## P42/nmc Zn3P2(100) on F-43m TmNiSb(110)
r2SCAN+rVV10 results
work of separation (WoS): 1.79 J m⁻²
shortest interatomic distance across the interface: 2.29 Å
interface dipole (ID): 1.06 eV

## Ta2C (0001) (P-3m1) with a HfB2 (0001) (P6/mmm) overlayer
r2SCAN+rVV10 results
work of separation (WoS): 8.23 J m⁻²
shortest interatomic distance across the interface: 2.44 Å
contact potential difference: 1.22 eV

## Zr(0001) on SrHfO3(001) (orthorhombic perovskite structure)
r2SCAN+rVV10 results
remark: this method failed a lab check: a work of adhesion's change between two substrates
interfacial cleavage energy: 2.11 J m⁻²
work of adhesion (capped at twice the metal surface energy): 2.11 J m⁻²
Young's contact angle: 85 °

## TlI (010) (Cmcm) with a ZnTiO3 (0001) (R-3) overlayer
r2SCAN+rVV10 results
work of separation (WoS): 0.58 J m⁻²
shortest interatomic distance across the interface: 2.67 Å
interface dipole (ID): 0.48 eV

## Rb2PtCl6 (100) (Fm-3m) with a BiVO4 (010) (C2/c) overlayer
r2SCAN+rVV10 results
work of separation (WoS): 0.25 J m⁻²
shortest interatomic distance across the interface: 2.85 Å
interface dipole (ID): 0.72 eV

## VNi3 (112) (I4/mmm) with a MoP (10-11) (P-6m2) overlayer
r2SCAN+rVV10 results
work of separation (WoS): 4.64 J m⁻²
shortest interatomic distance across the interface: 2.28 Å
contact potential difference: -0.82 eV

## LaYO3 (100) (Pnma) with a Pd (110) (Fm-3m) overlayer
r2SCAN+rVV10 results
remark: this method failed a lab check: work of separation
work of separation (WoS): 1.62 J m⁻²

## SrTe (100) (Fm-3m) with a TaC (100) (Fm-3m) overlayer
r2SCAN+rVV10 results
remark: this method failed a lab check: work of separation
work of separation (WoS): 0.67 J m⁻²

## R-3c Ga2O3(10-11) on I41/a HfGeO4(001)
r2SCAN+rVV10 results
work of separation (WoS): 1.50 J m⁻²
shortest interatomic distance across the interface: 1.85 Å
interface dipole (ID): 0.73 eV

## PbS (100) (Fm-3m) with a Pd (100) (Fm-3m) overlayer
r2SCAN+rVV10 results
remark: this method failed a lab check: work of separation
work of separation (WoS): 2.01 J m⁻²

## Nb5B6 (010) (Cmmm) with a TaB (010) (Cmcm) overlayer
r2SCAN+rVV10 results
work of separation (WoS): 8.20 J m⁻²
shortest interatomic distance across the interface: 2.56 Å
contact potential difference: 0.30 eV

## TaN (10-10) (P-6m2) with a TiW (100) (Fd-3m) [bcc (100)] overlayer
r2SCAN+rVV10 results
work of separation (WoS): 3.37 J m⁻²
shortest interatomic distance across the interface: 1.92 Å
contact potential difference: -1.70 eV